First-principles data

## AgCuPd₂Mg₄ (space group R-3m, #166)
DFT-r2SCAN results
nearest neighbours (Mg–Cu): 2.70 Å
nearest neighbours (Mg–Pd): 2.71 Å
nearest neighbours (Mg–Ag): 2.78 Å

## AlGa₄In₃Ba₂ (space group P-4m2, #115)
DFT-r2SCAN results
nearest neighbours (In–Ga): 2.73 Å
nearest neighbours (Ga–Al): 2.78 Å
nearest neighbours (Ba–In): 3.61 Å

## Zn₃Au₇ (space group C2/m, #12)
DFT-r2SCAN results
nearest neighbours (Au–Zn): 2.67 Å

## Ca3Al4Si2 (space group P-62m)
DFT-r2SCAN results
nearest neighbours (Al–Si): 2.69 Å
nearest neighbours (Al–Al): 2.80 Å
nearest neighbours (Ca–Al): 2.96 Å

## DyPtSn (space group P-62m)
DFT-r2SCAN results
nearest neighbours (Pt–Sn): 2.78 Å
nearest neighbours (Dy–Pt): 3.02 Å

## Zn₃Ni₁₂Fe (space group P4/mmm, #123)
DFT-r2SCAN results
nearest neighbours (Fe–Ni): 2.47 Å
nearest neighbours (Ni–Ni): 2.47 Å
nearest neighbours (Ni–Zn): 2.49 Å

## Zr₂As (space group P-62m, #189)
DFT-r2SCAN results
nearest neighbours (Zr–As): 2.68 Å

## PaNiRbS₃ (space group Cmcm, #63)
DFT-r2SCAN results
nearest neighbours (Ni–S): 2.26 Å
nearest neighbours (Pa–S): 2.65 Å
nearest neighbours (Rb–S): 3.33 Å

## Ga₆ScY₂ (space group P6/mmm, #191)
DFT-r2SCAN results
nearest neighbours (Ga–Ga): 2.38 Å
nearest neighbours (Sc–Ga): 3.12 Å
nearest neighbours (Y–Ga): 3.14 Å

## Sc3MgO (space group Pm)
DFT-r2SCAN results
nearest neighbours (Sc–O): 1.98 Å
nearest neighbours (Sc–Mg): 3.23 Å

## ZrScCSe (space group P6₃mc, #186)
DFT-r2SCAN results
nearest neighbours (Zr–C): 2.34 Å
nearest neighbours (Sc–C): 2.37 Å
nearest neighbours (Sc–Se): 2.76 Å

## CsKGeTeS2 (space group C2/m)
r²SCAN+rVV10 results
nearest neighbours (Ge–S): 2.16 Å
nearest neighbours (Ge–Te): 2.52 Å
nearest neighbours (K–S): 3.19 Å
nearest neighbours (Cs–S): 3.49 Å

## C12H10N2O4S (space group P-1)
r²SCAN+rVV10 results
nearest neighbours (H–N): 1.02 Å
nearest neighbours (C–H): 1.08 Å
nearest neighbours (O–N): 1.22 Å
nearest neighbours (C–C): 1.38 Å
nearest neighbours (O–S): 1.43 Å

## Rb3K3MnBr8 (space group R-3m)
r²SCAN+U+rVV10 results
nearest neighbours (Mn–Br): 2.75 Å
nearest neighbours (K–Br): 3.23 Å
nearest neighbours (Rb–Br): 3.36 Å

## RhCrSrP₂ (space group I-4m2, #119)
DFT-r2SCAN results
nearest neighbours (Cr–P): 2.35 Å
nearest neighbours (Rh–P): 2.35 Å
nearest neighbours (Sr–P): 3.27 Å

## C₅H₈ClN₅O₆ (space group P-1, #2)
r²SCAN+rVV10 results
nearest neighbours (H–N): 1.01 Å
nearest neighbours (C–H): 1.08 Å
nearest neighbours (C–O): 1.24 Å
nearest neighbours (C–N): 1.32 Å
nearest neighbours (O–Cl): 1.43 Å